formula & space group & functional & result \\
\hline
ZnHPO4·H2O & P1, No. 1 & r2SCAN+rVV10 & formation energy -1.69 eV per atom \\
V3Zn & Pm-3n & PBEsol & D_calc 6.97 g/cm3; energy above the convex hull of competing phases 50 meV/atom; electronic DOS g(E_F) 1.87 per eV per atom \\
MgZnTe2 & P-4m2, No. 115 & r2SCAN+rVV10 & LTC in the direction of easiest heat flow at 300 K from the phonon Boltzmann equation at the r2SCAN level 12.40 W/m-K \\
K2MoF5 & C2/c, No. 15 & HSE06 with independent particles, at long wavelengths & static birefringence Δn (HSE06, IPA) 0.012; HSE06 independent-particle refractive index in the long-wavelength limit 1.45 \\